NbRu2Al (space group Fm-3m), Au substituting for Al, 1 in 8 by HSE06 -> substitution energy 3.93 eV
CaCo₆As₄ (calcium cobalt arsenide) (space group P6̄m2, #187), rhodium-for-cobalt substitution (Rh_Co) (11-fold site), substitution level 1/18 by PBEsol -> substitution energy -0.34 eV
LiMnPO4 (space group Cmcm), Cu substituting for Mn, 1 in 4 by PBEsol (remark: not the ground state) -> substitution energy 1.63 eV
intermetallic Hf₂Cr₃Mn (space group R3̄m, #166), zirconium-for-hafnium substitution (Zr_Hf), substitution level 1/8 by HSE06 -> substitution energy 0.20 eV
Y6ZnTe3S2 (space group C2/m), P substituting for Te (site 1 of 2), 1 in 9 by HSE06 -> substitution energy -0.27 eV
CaPd2Sn (space group P63/mmc), Ge substituting for Sn, 1 in 8 by PBEsol -> substitution energy 0.28 eV
Hf₃GeO₈ (space group I4̄2m, #121), gallium-for-germanium substitution (Ga_Ge), substitution level 1/4 by AM05 (remark: doubtful: it includes the strain energy of another functional's geometry) -> substitution energy 1.57 eV
intermetallic TiW₇ (space group P4/mmm, #123), hafnium-for-titanium substitution (Hf_Ti), substitution level 1/4 by optB88-vdW (remark: doubtful: it includes the strain energy of another functional's geometry) -> substitution energy 0.44 eV
palmierite-type Ba₃Nb₂O₈, calcium-for-barium substitution (Ca_Ba) (6-fold site), substitution level 1/12 by PBEsol (remark: doubtful: it includes the strain energy of another functional's geometry) -> substitution energy 0.62 eV
intermetallic Pd₃Ni₃In₁₄ (space group R3m, #160), cobalt-for-nickel substitution (Co_Ni), substitution level 1/6 by r2SCAN -> substitution energy 0.82 eV
WAlO₄ (tungsten aluminum oxide) (space group C2/m, #12), bismuth-for-tungsten substitution (Bi_W), substitution level 1/8 by PBEsol -> substitution energy 5.25 eV
MgY4Rh5 (space group P4/mmm), Hf substituting for Y (14-fold site), 1 in 16 by vdW-DF2 (remark: doubtful: it includes the strain energy of another functional's geometry) -> substitution energy 0.06 eV
intermetallic HfFeZn₄ (space group F4̄3m, #216), tantalum-for-hafnium substitution (Ta_Hf), substitution level 1/4 by OFR2 (remark: doubtful: it includes the strain energy of another functional's geometry) -> substitution energy 1.27 eV
intermetallic V₃Fe (space group Pm3̄n, #223), chromium-for-iron substitution (Cr_Fe), substitution level 1/8 by PET-OMat-S (machine-learned potential) -> substitution energy 0.66 eV
ordered CuAlSe₁.₅Te₀.₅ (space group C2, #5), bismuth-for-selenium substitution (Bi_Se) (site 2 of 2), substitution level 1/12 by HSE06 -> substitution energy 2.86 eV
Ti4Fe3Ni (space group Pmmm), Zr substituting for Ti (next to 8 Fe), 1 in 16 by vdW-DF3-opt2 (remark: doubtful: it includes the strain energy of another functional's geometry) -> substitution energy 0.77 eV
BeZnS₂ (beryllium zinc sulfide) (space group P4̄m2, #115), tellurium-for-sulfur substitution (Te_S), substitution level 1/16 by r²SCAN+D3(BJ)-ATM -> substitution energy 1.88 eV
BaFe₂B₂O₇ (space group R32, #155), sulfur-for-oxygen substitution (S_O) (2-fold site), substitution level 1/28 by r2SCAN (remark: not the ground state) -> substitution energy 1.88 eV
Mg₃Pd₄Sb (magnesium palladium antimonide) (space group R3̄m, #166), gallium-for-antimony substitution (Ga_Sb), substitution level 1/4 by r2SCAN -> substitution energy -0.31 eV
Heusler Co₂MnGa, aluminum-for-manganese substitution (Al_Mn), substitution level 1/8 by r2SCAN -> substitution energy -0.26 eV
Cr₂GaN MAX phase, aluminum-for-chromium substitution (Al_Cr), substitution level 1/16 by MACE-MPA-0 (machine-learned potential) -> substitution energy -0.12 eV
In₄Al₂P₃As₃ (space group P3m1, #156), silicon-for-aluminum substitution (Si_Al) (site 1 of 2), substitution level 1/8 by r2SCAN -> substitution energy 2.03 eV
magnesium orthosilicate (space group I4₁/amd, #141), niobium-for-magnesium substitution (Nb_Mg), substitution level 1/8 by r2SCAN -> substitution energy 4.29 eV
La₂CoCuC (lanthanum cobalt copper carbide) (space group P4/mmm, #123), silver-for-copper substitution (Ag_Cu), substitution level 1/6 by r2SCAN -> substitution energy -0.38 eV